tetragonal cesium silver oxide (CsAgO) (space group I4/mmm, no. 139), (001) surface by DFT (r2SCAN) → specific surface energy 0.2 J/m^2
rhombohedral intermetallic Sc2Cu5Ga3(01-18) (space group R-3m, no. 166) by DFT (r2SCAN) → specific surface energy 1.5 J/m^2
LiCrSi2O6 (space group C2/c), (110) surface by r2SCAN+U → specific surface energy 1.1 J/m^2
monoclinic ordered Ga0.75Al0.25N(31-3) (space group Cm, no. 8) by DFT (r2SCAN) → specific surface energy 2.1 J/m^2
monoclinic intermetallic Y5Au2(11-3) (space group C2/c, no. 15) by DFT (r2SCAN) → specific surface energy 1.2 J/m^2
Li2LaTa2O7 (space group I4/mmm), (103) surface by DFT (r2SCAN) → specific surface energy 1.0 J/m^2
Sr2BiTaO6 (space group C2/m), (111) surface by DFT (r2SCAN) → specific surface energy 0.6 J/m^2
cubic chromium iridium nitride (Cr3IrN) (space group Pm-3m, no. 221), (310) surface by DFT (r2SCAN) → specific surface energy 2.4 J/m^2
tetragonal intermetallic Mg3Ag2(107) (space group I4/mmm, no. 139) by DFT (r2SCAN) → specific surface energy 0.9 J/m^2
Ni2HfSb (space group P63/mmc), (11-20) surface, no spin by DFT (r2SCAN) → specific surface energy 1.7 J/m^2
Mg(OH)F (space group Pnma), (001) surface by DFT (r2SCAN) → specific surface energy 0.6 J/m^2
trigonal intermetallic Hf2CuGa3(10-12) (space group P3m1, no. 156) by DFT (r2SCAN) → specific surface energy 1.6 J/m^2
rhombohedral lanthanum titanium oxide (La4Ti3O12) (space group R-3, no. 148), (0001) surface by r2SCAN+rVV10 → specific surface energy 1.2 J/m^2
CaPtIn2 (space group Cmcm), (130) surface by r2SCAN+rVV10 → specific surface energy 1.1 J/m^2
monoclinic iron rhodium boride (FeRh6B3) (space group Cm, no. 8), (100) surface by DFT (r2SCAN) → specific surface energy 2.1 J/m^2
hexagonal strontium aluminum germanide (SrAlGe) (space group P-6m2, no. 187), (0001) surface by DFT (r2SCAN) → specific surface energy 0.9 J/m^2
orthorhombic intermetallic Sc2Pt4Al3(001) (space group Cmce, no. 64) by DFT (r2SCAN) → specific surface energy 1.7 J/m^2
LaMg2Bi2 (space group P-3m1), (10-12) surface by DFT (r2SCAN) → specific surface energy 0.4 J/m^2
CaTi2O4 (space group Cmcm), (131) surface by DFT (r2SCAN) → specific surface energy 1.2 J/m^2
thiospinel CuIr2S4(110) (space group Fd-3m, no. 227) by r2SCAN+rVV10 → specific surface energy 1.3 J/m^2
Ni5ZnAl2 (space group Cmmm), (001) surface, no spin by DFT (r2SCAN) → specific surface energy 2.3 J/m^2
Ca2YNbO6 (space group P21/c), (11-1) surface by DFT (r2SCAN) → specific surface energy 1.2 J/m^2
Cu2MgSiS4 (space group Pmn21), (010) surface by DFT (r2SCAN) → specific surface energy 0.3 J/m^2
cubic intermetallic Hf2TcAl(310) (space group Fm-3m, no. 225) by DFT (r2SCAN) → specific surface energy 2.2 J/m^2